DFT results

Calculations on V3Mo2Rh [P4/mmm] with LDA yield a density of states N(E) averaged over approximately E_F ± 0.2 eV of 0.831 states/eV per atom.

Calculations on Mg₂NiS₃O [No. 38] with r2SCAN yield an average volume per atom of 16.0 Å³ per atom.

Calculations on a Bi-for-Po substitution (Bi_Po) in ThOPo [No. 129] (1 in 8) with PBEsol (remark: doubtful) yield a ΔE_sub of 1.27 eV.

With PBEsol, we obtain for a (100)-cut slab of Ca₂Pd₂Cu (about 7 Å thick (on the ordered crystal's own axes), with Ba for the outermost Ca) a workfunction of 2.54 eV.

With SCAN, we obtain for an As-for-Si substitution (As_Si) (site 2 of 4) in ordered Sn₀.₄Ge₀.₂Si₀.₄ [No. 1] (1 in 12) (remark: doubtful: it includes the strain energy of another functional's geometry) a ΔE_sub of 0.35 eV.

Calculations on BaCuBiTe3 [P-1] with DSH yield a calculated largest gap near E_F of 1.428 eV and a calculated energy gap between occupied and unoccupied states of 1.428 eV.

Calculations on a Se-for-O substitution (Se_O) in SrRu₂O₆ [No. 162] (1 in 18) with r2SCAN+D3(BJ) (remark: doubtful: the cells may differ in a second way, such as a distortion that only some of them made, so their differences needn't come from the stated change) yield a ΔE_sub of 2.39 eV.

With HSE06, we obtain for a (112̄0)-cut slab of yttrium hypocarbide (about 7 Å thick, with La for the outermost Y) a workfunction of 2.40 eV.